crystal; case; theory; remark; result
amorphous La2Si2O7; one H2 molecule, at one cell's bottleneck, in a ring of 3 La, 1 Si and 4 O atoms, centred 1.73 Å from the nearest atom of the undisturbed glass, closest contact H to O 1.99 Å; r²SCAN on r²SCAN+rVV10 geometries; "not checked against measurements; a learned potential made the glass; bonds of the glass change; a lower path may be missing"; "barrier to permeation (highest point of the easiest path through the glass, relative to the free gas) 1.17 eV; barrier to diffusion (highest point of the easiest path through the glass, relative to the lowest site) 1.10 eV"
vitreous CaMgSi₂O₆; one He atom, at one cell's bottleneck, in a ring of 2 Ca, 1 Mg, 1 Si and 4 O atoms, centred 1.98 Å from the nearest atom of the undisturbed glass, closest contact He to Ca 2.15 Å; r²SCAN on r²SCAN+rVV10 geometries; "not checked against measurements; a learned potential made the glass"; "barrier to permeation (highest point of the easiest path through the glass, relative to the free gas) 0.71 eV; barrier to diffusion (highest point of the easiest path through the glass, relative to the lowest site) 0.62 eV"
amorphous organosilicate dielectric (SiCOH) containing one -CH3 group per silicon atom (simulated as Si₂₂C₂₂O₃₃H₆₆); one Kr atom; r²SCAN+rVV10; "not checked against measurements; the glass is a bond-switching model; in some cells the gas only turns or shifts at the saddle, or the top is approximate, as no saddle converged, or what the saddle joins is unconfirmed, or the barrier is only a lower bound for its path, or one of the path's saddles is unconfirmed, so the barrier may be too low"; "barrier to permeation (highest point of the easiest path through the glass, relative to the free gas, median over 5 cells) 0.32 eV; barrier to permeation with zero-point energy (highest point of the easiest path through the glass, relative to the free gas, median over 5 cells) 0.33 eV; barrier to diffusion (highest point of the easiest path through the glass, relative to the lowest site, median over 5 cells) 0.57 eV; barrier to diffusion with zero-point energy (highest point of the easiest path through the glass, relative to the lowest site, median over 5 cells) 0.57 eV"
vitreous WO₃; one He atom, diffusion bottleneck in a single cell, its center 4.13 Å from the closest atom of the guest-free glass, closest contact d(He–O) = 4.14 Å; r²SCAN on r²SCAN+rVV10 geometries; "not checked against measurements; a learned potential made the glass; its cells are open ones, with large voids; the barrier is only a lower bound for its path; a lower path may be missing; the top is approximate, as no saddle converged"; "barrier to permeation (highest point of the easiest path through the glass, relative to the free gas) 0.00 eV; barrier to diffusion (highest point of the easiest path through the glass, relative to the lowest site) 0.01 eV"
vitreous Nb₂O₅; one Kr atom; PBE0-D3(BJ) on r²SCAN+rVV10 geometries; "not checked against measurements; a learned potential made the glass; in some cells one of the path's saddles is unconfirmed, so the barrier may be too low, or the gas only turns or shifts at the saddle"; "barrier to permeation (highest point of the easiest path through the glass, relative to the free gas, median over 5 cells) 3.08 eV; barrier to diffusion (highest point of the easiest path through the glass, relative to the lowest site, median over 5 cells) 2.56 eV"
borosilicate glass with four B to 15 Si (modelled as Si30B8O72); one NH3 molecule; rev-vdW-DF2 on r²SCAN+rVV10 geometries; "not checked against measurements; the glass is a bond-switching model; in some cells a lower path may be missing"; "barrier to permeation (highest point of the easiest path through the glass, relative to the free gas, median over 5 cells) 0.64 eV; barrier to diffusion (highest point of the easiest path through the glass, relative to the lowest site, median over 5 cells) 1.67 eV"
vitreous GeO₂; one NH3 molecule, at one cell's bottleneck, in a ring of 11 Ge and 11 O atoms, centred 1.67 Å from the nearest atom of the undisturbed glass, closest contact H to O 2.16 Å; PBE0-D3(BJ) on r²SCAN+rVV10 geometries; "not checked against measurements; a learned potential made the glass; a lower path may be missing"; "barrier to permeation (highest point of the easiest path through the glass, relative to the free gas) 0.12 eV; barrier to diffusion (highest point of the easiest path through the glass, relative to the lowest site) 1.36 eV"